{"formula": "gaseous GeMe3(OCH2CF3)", "case": "name: trimethyl(2,2,2-trifluoroethoxy)germane", "xc": "ωB97M-V//ωB97X-D3(BJ)", "remark": "the ion is at best metastable", "proportion of the additional electron's orbital in the relaxed negative ion not described by the free atoms' occupied shells [%]": 6, "excess-electron orbital RMS radius (optimised anion) [Å]": 2.1}